crystal, space group, system, theory, remark, result
5-layer stack of BN in Ab Ca Bc Ca Ac stacking, -, "stacking written from the bottom layer up, anion sites capitalized", optB86b-vdW, not checked against measurements, lattice constant (fixed at the lone layer's) 2.510 Å; interlayer binding energy (per interface) 25.49 meV/Å²; electrostatic potential step (vacuum above minus below) -141.7 mV; out-of-plane 2D polarization (positive upward) -1.255 pC/m
an extra Ir atom in fluorosilicate glass (SiOF) with 7% F, -, "charge +3, Fermi level at mid-gap, mean over cells' lowest sites", r2SCAN, not checked against measurements; the glass is a bond-switching model, solution energy (against bulk Ir) 12.23 eV; solution energy (against a free Ir atom) 5.13 eV
reaction MoO(Cp)* → MoO* + (Cp)* on Mo(111), -, -, RPBE//rev-vdW-DF2, -, activation barrier from the adsorbed reactant 0.51 eV
InGaZnO4, P2/m, "Se on O's site, with its cations ordered, on the O site with 1 Ga + 3 In neighbours at a mean 2.15 Å, net spin 1 μB at charge +3 and 0 μB at charge +2, in a metastable form at charge +2", r2SCAN + one-dimensional multiphonon theory with HSE06 coupling, "it has rearranged away from the named sites; one charge is never the lowest (negative U); an unsure charge correction; one vibration describes it poorly; one charge would lose its carrier to a band; from an extrapolated curve; other routes probably dominate; such values missed their lab check badly, and real capture can be far faster", direct multiphonon capture cross-section at 300 K (electron capture at charge +3) 4.3e-15 cm²
dissociative electron attachment to gas-phase NbF3 yielding F⁻ and NbF2, -, -, B2GP-PLYP-D3(BJ)//ωB97X-D3(BJ), not checked against measurements; a ground state's spin is unsure, thermochemical threshold energy at 0 K 2.32 eV
polar orthorhombic (Pca21) HfO2 with Ca on 3.12% of the cation sites and compensating vacancies on 1.56% of the O sites, -, "stress-free, one quasi-random Hf31CaO63 cell, single domain, axis 1 the long one and 3 along the polarization as counted from fluorite", HSE06, not checked against measurements, piezoelectric constant e33 -1.17 C/m²; piezoelectric constant e31 -1.64 C/m²; piezoelectric constant e32 -1.38 C/m²; piezoelectric constant e15 -0.28 C/m²; piezoelectric constant e24 0.49 C/m²
beta-Ga2O3, C2/m, "As on Ga's site, octahedral Ga site, charge +2, no free-carrier scattering, 1e20 defects/cm³", HSE06 (partly with r2SCAN force constants) + T-matrix and Boltzmann transport, the same calculation in r2SCAN missed its lab check on dopants that give free carriers; the defect's scattering is probably a little low, mean phonon-defect scattering rate (1.5 THz) 0.89 ns⁻¹; mean phonon-defect scattering rate (2 THz) 5.7 ns⁻¹; mean phonon-defect scattering rate (3 THz) 20 ns⁻¹; mean phonon-defect scattering rate (4 THz) 55 ns⁻¹; mean phonon-defect scattering rate (6 THz) 63 ns⁻¹
Si(001)-2x1 with a chemisorbed H layer, -, "band of the scissor of GeH2 bonded to two Si (one mode per cell) at the reacting site before the step H* + H* → H2(g) (with one atom from each of two neighbouring top atoms that aren't dimerised (SiH-H and GeH-H); each site atom also has an outer H), simulation cell of 2.4 nm²", PBEsol, -, harmonic wavenumber 796 cm-1